Calculated properties

## AlAgSSe in No. 9
PET-OMAD-S+D3(BJ) (machine-learned potential) results
remark: without LO-TO splitting
highest-frequency Γ mode without LO–TO splitting: 443 cm^-1